Computed values

According to HSE06 on r2SCAN geometries, an O atom (bonded to 3 In and 1 Zn at 2.00 to 2.22 Å) in In-Zn-O in the amorphous phase (In:Zn at. ratio 5:1) (defect-free, quenched sample 7) (remark: such values missed their lab check; a learned potential made the glass) has a nuclear quadrupole coupling constant C_Q of ¹⁷O of 1.54 MHz.
According to r2SCAN with a full core hole, an O atom (neighbours Ga at 1.89 Å (which has 4 O), Zn at 2.01 Å (4 O), Zn at 2.03 Å (5 O), In at 2.12 Å (6 O)) in a-In–Ga–Zn–O with cation ratio In:Ga:Zn = 1:1:2 (defect-free, quenched sample 6, 1 eV broadening, energy scale calibrated to ZnO's measured peak) (remark: not checked against measurements; a learned potential made the glass) has a X-ray absorption cross-section σ at O K-edge peak 1 of 2 of 1.15 Mb and a cross section at the 2nd of 2 maxima in the O K-edge NEXAFS of 0.50 Mb.
According to r2SCAN, an O atom (bonded to 1 In and 3 Zn; 3.50 Å from the defect) at an O vacancy holding one H (charge +1; as H on metal; the missing O was bonded to 1 In and 3 Zn; nearest metals Zn at 2.1 Å, Zn at 2.2 Å, Zn at 2.4 Å, In at 2.4 Å and Zn at 3.1 Å) in In-Zn-O in the amorphous phase (In:Zn at. ratio 1:5) (remark: not checked against measurements; a learned potential made the glass; without the cell's charged background, about 0.2 eV higher per unit of positive charge; with the core hole its sign may differ) has an initial-state O 1s core-level shift (CLS) from the mean O binding energy in the defect-free film of 0.70 eV and an initial-state oxygen 1s core-electron binding energy minus that of the same atom without the defect of 0.24 eV.
According to B3LYP-D4/C-PCM, the transition state in the aqueous oxidation of the Ge-Si bond of GeH(SiH3)2-SiH3 (a cluster model of SiGe) by peracetic acid (3 further explicit waters, etchant at 1 mol/L, one-step oxidation; at this point: Ge-O forms, Si-O forms, Ge-Si breaks, O-O breaks and 4 H transfers) has a Ge–Si(leaving group) distance of 2.497 Å, a modulus of the imaginary frequency ωi of 454 cm⁻¹, a germanium–oxygen separation along the forming bond of 2.672 Å and an angle between the forming bond and the leaving-group bond of 41 °.
At the r2SCAN+rVV10 level, the band of the Hf-N stretch of N bonded to two C and Hf (mixed with the rock of CH3 bonded to N; 2 modes per cell) at the reacting site after the step Hf(NMe2)4 → Hf(NMe2)3* + NMe2* on Al(111) (clean) (1.1 nm² cell) (remark: the product may have lower forms) shows a mean bond length ⟨r⟩ of the stretching bonds of 2.028 Å, a k∥ (Cartesian, interatomic, along the bond) of 17.1 eV/Å² and a relative weight of the specified vibration in the band of 42 %.
At the PBEsol ΔSCF on r2SCAN+rVV10 geometries level, an Al atom (in CH3Al; bonded to C, and to 3 Rh of the surface) of the adsorbed product of the step AlMe2* → AlMe* + Me* (earlier: AlMe3 monomer dissociates at its bond to Me) on Rh(111) (clean surface) (coverage 1.01 per nm²) (remark: not checked against measurements; the product may have lower forms) shows a core-level Al 2p3/2 binding-energy shift (relative to Al bonded to 3 C in gaseous AlMe3, after adding the adsorbate-free surface's work function) of -1.79 eV.
According to PBE0-D3(BJ) on r2SCAN+rVV10 geometries, the reaction Al-N + H2S → Al-SH + H-N of one molecule with one Al-N bond in glassy AlN (at one 1.9 Å bond picked as typical, with the attacked Al bonded to 4 N, and the leaving N to 4 Al at angles of 112°, 116° and 121° to the bond) (remark: the same calculation in r2SCAN+rVV10 missed its lab check on reaction energies; a learned potential made the glass; other bonds change too; the search is unsure in glasses with a metal; the molecule falls apart with no barrier; the attacked bond doesn't fully break) has an energy of the product minus that of the free molecule plus the empty glass of 2.91 eV.
According to optB88-vdW//rev-vdW-DF2, Al(C2H5)3 adsorbed on RuAl(110) exposing both Al and Ru atoms (remark: the same calculation in rev-vdW-DF2 missed its lab check on binding energies) has a harmonic Gibbs free energy of adsorption at 10 Pa and 200 °C of -0.82 eV, a harmonic Gibbs free energy of adsorption at 10 Pa and 300 °C of -0.50 eV and a harmonic Gibbs free energy of adsorption at 10 Pa and 400 °C of -0.19 eV.
According to RPBE-D3//r2SCAN+rVV10, NH2 adsorbed on Si(111), with one OH on each top Si atom (coverage 0.87 per nm², intact) (remark: not checked against measurements; an idealized termination) has an E_ads (negative for stable adsorption) of -1.66 eV.
At the RPBE//rev-vdW-DF2 level, CH3CH(CH3)NCHCNCH(CH3)CH3(a) → CH3CH(CH3)NCHCNC(CH3)CH3(a) + H(a) on CoSi2(110)-Co/Si (remark: not checked against measurements) shows a ΔrE for separately adsorbed species of 0.67 eV.
According to ωB97M-V/SMD//B3LYP-D4, acid attack by aqueous H3O⁺ on the silicon nitride model cluster Si(OH)3-NHSiH3 with hydrolysis of its Si–N bond (2 further explicit waters, etchant at 1 mol/L, associative path) (remark: this method missed its lab check; ωB97M-V's Si-N barriers are far below those from measured etch rates) has a maximum Gibbs energy rise from the reactants or any minimum to a later transition state at 25 °C of 34.3 kJ/mol, a base-10 logarithm of the per-bond Eyring rate in s⁻¹ at 25 °C and an etchant concentration of 1 mol L⁻¹ of 6.8 and a log10 k_Eyring (second order, per bond, k in L mol⁻¹ s⁻¹, dilute limit, 25 °C) of 6.8.
At the r2SCAN+rVV10 level, antipolar Pbca HfO2 co-doped with 12.5% Gd and 6.25% Si on the cation sublattice and charge-compensated by 3.12% vacancies on the O sublattice (stress-free, one quasi-random Hf26Gd4Si2O62 cell) (remark: not checked against measurements) shows a minimum pseudocubic lattice parameter of 5.035 Å, a middle pseudocubic lattice parameter of 5.064 Å and a long-axis lattice parameter of the pseudocubic cell of 5.272 Å.
According to r2SCAN on r2SCAN+rVV10 geometries, a Mo atom (bonded to 5 Cl, and to O of the surface) of intact adsorbed MoCl5 on amorphous SiO2 with 4.1 OH per nm² (coverage 0.69 per nm²) (remark: one small patch, and a learned potential made the glass; the surface is metastable, as it has a lower form) has a ground-state Bader charge of Mo of 2.14 e, a Q_Bader of Mo (final state, incl. core-hole charge) of 1.81 e, a Mo local magnetic moment (spin part, ground state) of 0.84 μB, a m_spin at the Mo site (core hole present) of 0.74 μB and an extra electrons in the adsorbate's Bader volumes with the core hole relative to the ground state (overestimate of charge transfer) of 0.20.
At the r2SCAN ΔSCF level, the arsenic–lithium complex (As_N–Li_Ga) in wurtzite GaN (charge -2, atom: Ga with 3 N at 1.96 Å and 1 As at 2.26 Å, 2.3 Å from the defect) (remark: such values missed their lab check, which had only other elements) shows a Ga 2p core-level shift (CLS) referenced to the ideal bulk crystal of -1.03 eV, an initial-state Ga 2p binding-energy shift with respect to the pristine crystal of -0.77 eV and a ΔEB(Ga 2p) due to final-state effects (vs. the pristine host) of -0.26 eV.
According to r2SCAN+rVV10, polar orthorhombic Hf0.5Zr0.5O2 (S.G. 29, Pca21), 3.12% O site vacancies, uncompensated ((111) film at +2% biaxial strain, one quasi-random Hf16Zr16O62 cell, uniform polarization reversal with oxygen crossing the cation planes, through Pbcm) (remark: this method missed its lab check; real films switch at far lower fields) has an intrinsic coercive field for forward switching, from the steepest slope of the energy path of 15.3 MV/cm and an Ec (intrinsic, max. path slope, backward) of 15.5 MV/cm.
At the r2SCAN+rVV10 level, a Co atom (bonded to 5 C and Co) of intact adsorbed dicobalt hexacarbonyl tert-butylacetylene on bare NiSi(010), in the setting Pnma, whose b is the shortest axis (coverage 0.44 per nm²) (remark: the thin slab distorts; the surface is metastable, as it has a lower form; partly dissociated, with a bond stretched by over 18%; a bond of the surface opens) shows a minimum bond distance r_min(Co–C) of 1.74 Å, a distance from Co to its farthest bonded C neighbor of 2.13 Å, a d_Co-Co of 2.61 Å and a perpendicular height above the outermost heavy atom of the adsorbate-free substrate of 2.3 Å.
At the rev-vdW-DF2 level, the reaction Ti(N(CH3)2)3(Cp)* → Ti(cyclo[CCHCHCHCH])(N(CH3)2)3* + H* on Si-terminated C54-TiSi2(111) shows a dTS(C-H), breaking bond of 1.56 Å, a TS imaginary mode frequency with a frozen slab (absolute value) of 898 cm⁻¹, a q_ads(TS), net Bader charge of -0.77 e and a zero-point vibrational energy correction to the forward reaction barrier of -0.16 eV.
According to harmonic transition-state theory on RPBE//rev-vdW-DF2, H loss from adsorbed HCOOH to give COOH* and H* on Ir(111) after preadsorption of 1.9 C5H5 per nm² (1.61 nm² cell) (remark: the layer has a lower arrangement that the search missed; any barrier to entering the layer is left out) has a common logarithm of the reaction probability per surface collision from the gas phase at 300 °C, layer blocking not included of -8.7.
According to HISS, interstitial H near the Al2O3/Al0.25Ga0.75N(0001) interface (5.1 Å into the amorphous Al2O3 from interface 1, the Ga face, (0001), of Al0.25Ga0.75N against Al2O3, bonded to 1 O at charge +1, bonded to 2 Al at charge -1) (remark: one site in one model; shallow levels aren't counted; its depth differs with its charge) has a lowest-energy charge state with the Fermi level at the Al0.25Ga0.75N valence band edge of 1 e and a stable charge state at the CBM of Al0.25Ga0.75N of -1 e.
According to harmonic transition-state theory on r2SCAN+rVV10//rev-vdW-DF2, the reaction HCl* → Cl* + H* on Si-terminated PtSi(011) (axes b < a < c) precovered with 6.3 Cl per nm² (1.58 nm² cell) (remark: the same calculation in rev-vdW-DF2 missed its lab check on clean surfaces' barriers; the layer rearranges into a higher form than its reference, and a lower one may exist; the surface itself rearranges) has a log10 of the reverse rate constant in s⁻¹ at 300 °C, per site at unit coverages of 6.6.
At the r2SCAN ΔSCF level, an O atom (of a hydroxyl; neighbours Zn at 2.00 Å (which has 4 O), Zn at 2.06 Å (4 O), Ga at 2.12 Å (3 O); H at 0.996 Å; 1.0 Å from the defect) at interstitial H (charge -1; as a hydroxyl; nearest metals Zn at 2.5 Å, Ga at 2.5 Å, Zn at 2.6 Å, Ga at 2.7 Å and Zn at 2.8 Å) in Ga-Zn-O in the amorphous phase (Ga:Zn at. ratio 1:2) (remark: a learned potential made the glass; it may ionize in a larger cell; metals trap two of the electrons, and in HSE06 such forms are almost never as stable as charge +1; without the cell's charged background, about 0.2 eV higher per unit of positive charge) shows a core-electron binding energy shift ΔCEBE of O 1s from the O mean in the defect-free film of 0.95 eV.
At the r2SCAN level, a Zn atom (bonded to 4 O and 1 H; to 4 O without the defect; 2.10 Å from the defect) at interstitial H (charge -1; as H on metal; nearest metals Ga at 1.6 Å, Zn at 2.1 Å, Zn at 2.8 Å, Ga at 2.9 Å and Zn at 3.5 Å) in Ga-Zn-O in the amorphous phase (Ga:Zn at. ratio 2:1) (remark: not checked against measurements; a learned potential made the glass; usually not the lowest form at this charge; includes a lasting rearrangement of the glass; without the cell's charged background, about 0.2 eV higher per unit of positive charge; with the core hole its sign may differ) shows an initial-state Zn 1s core-level shift (CLS) from the mean Zn binding energy in the defect-free film of 0.14 eV and an initial-state zinc 1s core-electron binding energy minus that of the same atom without the defect of -0.11 eV.
According to r2SCAN+rVV10, a substrate-free ZrO2 film 6 cation layers thick, cut parallel to the (101) plane of the tetragonal P42/nmc crystal (indexed on a 3.6 × 3.6 × 5.2 Å cell, with 2 H2O taken up on each face, doped with 1 Ti for Zr per 45 Å² cell, dopants in the middle layers) (remark: not checked against measurements) has an average change in bond vectors upon doping, cation layer 1 counted inward from the surface, mean over both sides of 0.01 Å, an average change in bond vectors upon doping, cation layer 2 counted inward from the surface, mean over both sides of 0.06 Å and an average change in bond vectors upon doping, cation layer 3 counted inward from the surface, mean over both sides of 0.12 Å.
According to HSE06 on r2SCAN geometries, a Zn atom (bonded to 4 O; 3.42 Å from the defect) at interstitial H (charge +1; as a hydroxyl; nearest metals Zn at 2.4 Å, Zn at 2.5 Å, In at 2.6 Å, Zn at 2.6 Å and Zn at 3.0 Å) in In-Zn-O in the amorphous phase (In:Zn at. ratio 2:1) (remark: such values missed their lab check; a learned potential made the glass) has a ⁶⁷Zn quadrupole coupling C_Q (eQV_zz/h) of -10.9 MHz.
According to HSE06 (relaxed in HSE06) + transition-state theory with r2SCAN prefactors, amorphous gallium tin oxide (Ga:Sn = 1:1 in atomic ratio) with interstitial hydrogen (mean over sites) (remark: a learned potential made the glass; not checked against measurements) has a log10 proton hopping rate [s⁻¹], lowest-Ea jump to a neighboring O, charge +1, 100 °C of 5.2, a log10 proton hopping rate [s⁻¹], lowest-Ea jump to a neighboring O, charge +1, 250 °C of 7.4 and a log10 proton hopping rate [s⁻¹], lowest-Ea jump to a neighboring O, charge +1, 400 °C of 8.6.
At the DD-PBE0 on HSE06 geometries level, Si on La's site next to interstitial O in hexagonal La2O3 (P-3m1) (charge 0, spin 1/2, about C1 symmetry, nucleus: La with 8 O at 2.40 to 2.80 Å, 2.79 Å from the atom with the most spin, mean of 2 alike) (remark: this charge is never the stable one) shows a spin density integrated over the atom's Voronoi cell of -0.007 electrons.
At the RPBE on r2SCAN geometries level, Ca migration by the vacancy mechanism in Mo2C (Pbcn) (on Mo's site, paired with a vacancy of Mo, axes a < c < b) (remark: the same calculation in r2SCAN missed its lab check) shows an extrinsic diffusion activation energy (fixed vacancy concentration) of 2.39 eV.
At the r2SCAN level, mode I cleavage on (10-11) in Re (P6_3/mmc, No. 194) (cut between atomic planes 1.75 Å apart) (remark: in r2SCAN the structure is unstable, or nearly so, even before it's strained) shows a traction at a rigid opening displacement of 0.15 Å of 26.8 GPa, a traction at a rigid opening displacement of 0.3 Å of 41.8 GPa, a traction at a rigid opening displacement of 0.45 Å of 47.8 GPa, a traction at a rigid opening displacement of 0.54 Å of 48.6 GPa, a traction at a rigid opening displacement of 0.6 Å of 48.3 GPa and a traction at a rigid opening displacement of 0.8 Å of 45.1 GPa.
At the HSE06 on r2SCAN+rVV10 geometries level, layered hexagonal (held flat) AlN with Ca on 16.7% of the cation sites and Hf on 16.7% of the cation sites (clamped to the wurtzite phase's (0001) plane at -1% biaxial strain, one quasi-random Al32Ca8Hf8N48 cell) (remark: not checked against measurements) shows a highest occupied eigenvalue with the wurtzite film's set to zero (anion alignment) of 0.28 eV and a lowest unoccupied level with respect to that of the wurtzite film, using the anions for alignment of -0.27 eV.
At the optB88-vdW//rev-vdW-DF2 level, the elementary step SiH3Cl* → SiH3* + Cl* on the Si termination of Mo3Si(110) at 7.4 nm⁻² Br precoverage (1.35 nm² cell) (remark: the same calculation in rev-vdW-DF2 missed its lab check on clean surfaces' barriers; the layer rearranges into a higher form than its reference, and a lower one may exist) shows a forward activation barrier from the adsorbed reactant of 1.44 eV and a transition-state energy relative to the gas-phase reactant of 1.10 eV.
At the DD-r2SCAN level, fluorine on the oxygen site in O4 Si1 Zr1 (I4_1/amd, No. 141) (net spin 1 μB at charge 0 and 0 μB at charge -1, in a metastable form at charge 0) (remark: one charge is never the lowest (negative U); such values missed their lab check) shows a structural relaxation energy of the q = 0 state from the atomic positions of the q = -1 state of 1.92 eV, a S (q = 0, from the q = -1 geometry) of 37, an effective vibrational energy ħΩ of the charge 0 state along the 0/-1 configuration coordinate of 47 meV, a structural relaxation energy of the q = -1 state from the atomic positions of the q = 0 state of 1.81 eV, a S (q = -1, from the q = 0 geometry) of 28 and an effective vibrational energy ħΩ of the charge -1 state along the 0/-1 configuration coordinate of 61 meV.
According to HSE06, O-site N in amorphous Ga-Zn mixed oxide ([Ga]:[Zn] = 5:1) (at an O site originally bonded to Ga at 1.84 Å, Ga at 1.86 Å, Ga at 2.01 Å, Fermi level at the conduction band minimum, against ½N2 and ½O2) (remark: a learned potential made the glass; not checked against measurements, and a related check on crystals missed; a single hole may be bound too weakly; one site in one model; may include the glass's own relaxation) has a charged-state formation energy (q = 0) of 4.56 eV.